excess Ru atom dissolved in P-doped SiO2 glass with P:Si of 1:8, energetically preferred site of each cell, arithmetic mean over cells; DFT-r2SCAN (remark: not checked against measurements; the glass is a bond-switching model); (+2/+1) thermodynamic transition level above the valence band edge 1.69 eV; (+1/0) thermodynamic transition level above the valence band edge 2.89 eV; acceptor ionization energy (0/-1) 4.05 eV
α-GeTe in No. 160, substitutional Br impurity at the Te site, at the chemical-potential limit giving the lowest formation energy, Δμ(Br) = -1.08 eV, Δμ(Te) = -0.08 eV (elemental references); r2SCAN+rVV10 with HSE06 band edges (remark: not checked against measurements); ΔE$_f$(q = +1) with the Fermi energy at the VBM 0.82 eV; ΔE$_f$(q = -1) with the Fermi energy at the VBM 2.41 eV; formation energy for E$_F$ in the middle of the band gap 1.19 eV
the gas-phase dissociative ionization e⁻ + BMe(OH)2 → B(OH)2 + CH3⁺ + 2 e⁻; ωB97M-V//ωB97X-D3(BJ) (remark: not checked against measurements); thermodynamic energy threshold E$_{thr}$ at 0 K 14.30 eV
gas-phase reaction e + InCl$_2$(NSi$_2$H$_6$) → NSi$_2$H$_6$⁺ + InCl$_2$⁻ + e (ion-pair formation, rearranged cation); CCSD(T)//ωB97X-D3(BJ) (remark: not checked against measurements); thermodynamic energy threshold E$_{thr}$ at 0 K 5.76 eV
amorphous SiO$_2$ with 4.1 OH per 100 Å² of surface, SiH3Cl adsorbed, 1.45 nm² supercell; r2SCAN+rVV10 (remark: one patch of a glass that a learned potential made; the slab has a lower form); adsorption-induced change in cell dipole moment, positive with the positive end outward 0.01 e Å; zero-point vibrational energy correction to E$_{ads}$ 0.03 eV; entropy of adsorption in the harmonic approximation at 250 °C and 1 bar -133 J/(mol K)
Ag single atom + V_S(top) in free-standing 1T-PtS$_2$ monolayer; HSE06+rVV10 on r2SCAN+rVV10 geometries (remark: not checked against measurements); crossing barrier from the upper face to the lower face, with the landed adatom as initial state 3.26 eV; activation energy for passing through the sheet from below, starting from the landing site 2.50 eV
In$_2$NiCa in No. 63, crystal structure from r2SCAN, cell edges a, c, b in order of increasing length; DFT-PBEsol; G/A (ballistic) across (111) 0.532 ×10¹⁵ S/m²
cubic Y$_2$O$_3$ in No. 206, interstitial H, ground-state configuration in each charge state; DFT-HSE06 (remark: not checked against measurements); ΔE$_{form}$ at ε$_{vol}$ = -1.5% (hydrostatic), q = -1, E$_F$ at VBM 51 meV; ΔE$_{form}$ at ε$_{vol}$ = +1.5% (hydrostatic), q = -1, E$_F$ at VBM -50 meV; formation energy shift for q = -1 at E$_F$ = E$_V$ under -2% in-plane biaxial strain on (001), energetically preferred orientation 56 meV; formation energy shift for q = -1 at E$_F$ = E$_V$ under +2% in-plane biaxial strain on (001), energetically preferred orientation -104 meV; change in defect formation energy at -1% strain under uniaxial stress along [110] for charge state -1, most favorable orientation, Fermi level at the VBM 2 meV; change in defect formation energy at +1% strain under uniaxial stress along [110] for charge state -1, most favorable orientation, Fermi level at the VBM -28 meV
the 180° domain wall on (10-10) in wurtzite Zn0.833Cd0.167O, the zigzag inversion boundary IDB*, one random arrangement of 216 sites; HSE06 on r2SCAN+rVV10 geometries (remark: not checked against measurements); DW energy 128 mJ/m²; mean E$_b$ for domain wall motion by one step, wall kept flat 233 mJ/m²
H-covered Si(110), neutral S atom on Si's site, 1.25 nm² cell; HSE06-D3(BJ)//r2SCAN+rVV10 (remark: r2SCAN+rVV10 missed its lab check); ΔE$_{seg}$(L6→L2), negative for favourable segregation 0.06 eV; E$_{seg}$(6→3), negative = favourable 0.05 eV; E$_{seg}$(6→4), negative = favourable 0.00 eV
amorphous HfO$_2$ with 6.7 OH per 100 Å² of surface, reaction CH3O3S* + H* → MeSO3H at a full inhibitor layer of methanesulfonic acid (bound by MeSO3H + OH* → CH3SO3* + H2O; 4.2 per nm²), 1.19 nm² supercell; r2SCAN+rVV10 (remark: one patch of a glass that a learned potential made); q$_{Bader}$ of the reacting H atom at the transition state 0.64 e
Cl⁺ fragment ion production via e⁻ + InCl(OH)$_2$ → In(OH)$_2$ + Cl⁺ + 2e⁻ in the gas phase; PBE0-D3(BJ)//ωB97X-D3(BJ) (remark: not checked against measurements); thermodynamic energy threshold E$_{thr}$ at 0 K 16.67 eV
V_O in a-Ga-Zn-O (Ga:Zn = 1:2), averaged over sites; DD-PBE0 + transition-state theory with r2SCAN prefactors (remark: a learned potential made the glass; not checked against measurements; in r2SCAN it would probably ionise first at most sites; a larger cell would probably lower r2SCAN's barrier at some sites); log10 of the vacancy hop rate (s⁻¹), lowest-barrier hop, charge state 0, 100 °C -9.7; log10 of the vacancy hop rate (s⁻¹), lowest-barrier hop, charge state 0, 250 °C -2.9; log10 of the vacancy hop rate (s⁻¹), lowest-barrier hop, charge state 0, 400 °C 0.8
a-InGaZnO$_4$ obtained at a quenching rate of 3 K ps⁻¹, O atom (bonded to 1 In, 1 Ga and 1 Zn; 3.39 Å from the defect) at interstitial H (charge +1; as a hydroxyl; nearest metals Zn at 2.3 Å, In at 2.7 Å, In at 2.7 Å, In at 2.8 Å and Zn at 3.0 Å); HSE06 on r2SCAN geometries (remark: such values missed their lab check; a learned potential made the glass; the sign means little, as η is near 1); ¹⁷O quadrupole coupling constant (C_Q) 2.80 MHz
Si in No. 227, Pt in an interstitial site at the intrinsic (111) stacking fault, q = 0, with respect to the lowest-energy site in the bulk; HSE06 on r2SCAN geometries (VASP) (remark: not checked against measurements); site energy at 0.0 Å from the fault center with 6 Si neighbors -0.373 eV
gaseous c-C4H2F4⁺, doublet, rearranged, cation of: 3,3,4,4-tetrafluorocyclobutene; ωB97X-D3(BJ); zero-point vibrational energy 1.507 eV
CoH(PF$_3$) on Si-terminated CoSi$_2$(111); rev-vdW-DF2; nearest-neighbour Co_ads–Si_surf distance 2.32 Å; nearest-neighbor distance from adsorbate Co to surface Co 2.52 Å; nearest-neighbour H_ads–Co_surf distance 1.70 Å; cobalt–phosphorus bond length in the adsorbate 2.06 Å; fluorine–phosphorus bond length in the adsorbate 1.58 Å; cobalt–hydrogen bond length in the adsorbate 1.62 Å
one Pt atom on free-standing monolayer 1H-MoS2 with one S vacancy in the upper face, where it lands from above, in a periodic sheet of 80 atoms; r2SCAN+rVV10; top filled electronic level, measured from the vacuum level on the side where the atom sits -5.98 eV; lowest unoccupied level relative to vacuum on the atom side -4.44 eV
Ca/Hf co-substituted wurtzite AlN with cation-site fractions of 16.7% Ca and 16.7% Hf, (0001) growth plane, +1% biaxial strain, one quasi-random Al$_{32}$Ca$_8$Hf$_8$N$_{48}$ simulation cell, free of domain walls; DFT (LDA) (remark: not checked against measurements); piezoelectric coefficient e$_{33}$ 2.27 C/m2; piezoelectric coefficient e$_{31}$ -0.69 C/m2; piezoelectric coefficient e$_{15}$ -0.27 C/m2; thin-film piezoelectric stress constant e31,f (clamped) -2.10 C/m2
hydroxylated anatase TiO2(001), with 4.7 terminal OH per nm², after replacing 4.7 OH per nm² by Br, 1.28 nm² cell; r2SCAN+rVV10; total number of ruptured back bonds in the cell 0.0
the reaction Rh(EtCp)(chd)(g) + 2 HCHO(g) → Rh(s) + C6H6(g) + 7/2 C2H2(g) + 2 CO(g) + 4 H2(g), chd: 1,3-cyclohexadiene; CCSD(T) with measured sublimation enthalpies; enthalpy of reaction at 298 K 7.36 eV
wz-Al$_{0.83}$Sc$_{0.17}$N with a cation-site Ga concentration of 33.3%, zero stress, one Al$_{24}$Ga$_{16}$Sc$_8$N$_{48}$ special quasirandom structure (SQS), single-domain; DFT-r2SCAN (remark: the same calculation in r2SCAN+rVV10 missed its lab check); piezoelectric tensor component d$_{33}$ 7.2 pm/V; piezoelectric tensor component d$_{31}$ -3.0 pm/V; piezoelectric tensor component d$_{15}$ -2.9 pm/V; d$_{33,f}$ with in-plane substrate clamping, along c 4.92 pm/V
FSG (SiOF) with 7 at.% F (modeled as Si$_{36}$F$_8$O$_{68}$), one He atom, at one cell's limiting aperture, a ring window of 12 Si and 12 O atoms, centered 2.53 Å from the closest atom of the undeformed glass, nearest contact He–O 2.60 Å; PBE0-D3(BJ) on r2SCAN+rVV10 geometries (remark: not checked against measurements; the glass is a bond-switching model); percolation barrier for permeation through the glass, measured from the free gas 0.01 eV; migration energy E$_m$ (deepest site to the peak of the lowest-barrier path across the glass) 0.06 eV
pair of neutral P and Ti atoms in vacuum, most stable electronic state found, E = 0 for the dissociated atoms; scalar-relativistic PBE0 (remark: not checked against measurements); interatomic potential energy U(r) at r = 1 Å 69.47 eV; interatomic potential energy U(r) at r = 1.1 Å 43.20 eV; interatomic potential energy U(r) at r = 1.2 Å 27.36 eV; interatomic potential energy U(r) at r = 1.3 Å 16.99 eV; interatomic potential energy U(r) at r = 1.4 Å 10.23 eV; interatomic potential energy U(r) at r = 1.5 Å 5.469 eV
gas-phase reaction Zn(iPr)2 + HF → Zn(iPr)F + C3H8; ωB97M(2)//PBE0-D3(BJ) (remark: not checked against measurements); enthalpy change of the reaction at 298 K -123.7 kJ mol⁻¹
Si–O bond cleavage by H$_3$PO$_4$ in the low-k organosilicate cluster model Si(OSiH$_3$)$_2$(CH$_3$)-OSiH$_3$ in aqueous solution, with 3 extra explicit water molecules and 1 M etchant, via an associative route; PBE0-D3(BJ)/SMD//B3LYP-D4 (remark: this method missed its lab check; the change with temperature is unreliable); lg(k/s⁻¹) per bond from Eyring theory at 80 °C and c(etchant) = 1 mol/L -2.0; lg(k/s⁻¹) per bond from Eyring theory at 160 °C and c(etchant) = 1 mol/L -1.4
gaseous (N,N'-diisopropylacetamidinato)copper dimer ([Cu(iPr-amd)]2), C atom (bonded to H, N and 2 C; one of 4 alike), molecule in vacuo; HSE06 ΔSCF on r2SCAN+rVV10 geometries (remark: its lab check passed, but lacked some of these elements); C 1s core-electron binding energy (CEBE) relative to vacuum after calibration to a single measured line 290.86 eV; C 1s BE shift from C with 4 bonded H neighbors in CH$_4$ vapor 0.02 eV
amorphous In-Zn oxide (In:Zn = 5:1), In atom (bonded to 5 O at 2.05 to 2.23 Å) (the lower in coupling of 2 such), defect-free, quenched sample 2; HSE06 on r2SCAN geometries (remark: such values missed their lab check, which had only other elements; a learned potential made the glass); ¹¹⁵In NMR quadrupolar coupling parameter C_Q 187 MHz
interstitial O in amorphous In-Ga-Zn oxide (In:Ga:Zn = 3:1:1), at a site where it rests at charge 0 as a peroxide ion, with O bonded to In at 2.26 Å, In at 2.29 Å, In at 2.31 Å, and O bonded to In at 2.27 Å, In at 2.28 Å, Fermi level at the conduction band minimum, against ½O2; HISS (remark: a learned potential made the glass; not checked against measurements, and a related check on crystals missed; a single hole may be bound too weakly; one site in one model); E$_{form}$, charge state -1 0.16 eV
an O vacancy in amorphous In-Ga oxide (In:Ga = 3:1), 180-atom sample no. 5, Fermi level at the conduction band minimum, against ½O2; DFT-HSE06 (remark: a learned potential made the glass; not checked against measurements; corrected for the glass's own relaxation); formation energy of the energetically most favourable site, charge +2 0.90 eV
amorphous silicon nitride with 20 at.% incorporated H (SiN:H, simulated as Si$_{44}$N$_{62}$H$_{26}$), one CH4 molecule, lowest-energy site in one cell, centered 3.08 Å from the nearest atom of the pristine glass, shortest H–H contact 2.53 Å; r2SCAN on r2SCAN+rVV10 geometries (remark: not checked against measurements; the glass is a bond-switching model); ΔE$_{sol}$ (free gas → dissolved state, negative if exothermic) -0.13 eV
Ag adatom on free-standing monolayer 2H-WS$_2$; rev-vdW-DF2 (remark: such values missed their lab check); (+1/0) thermodynamic transition level above the valence band edge 0.67 eV; donor ionization energy (+1/0) 1.20 eV; (+1/0) transition level referenced to vacuum -5.26 eV; acceptor ionization energy (0/-1) 1.97 eV; (0/-1) thermodynamic transition level below the conduction band edge -0.11 eV; (0/-1) transition level referenced to vacuum -3.95 eV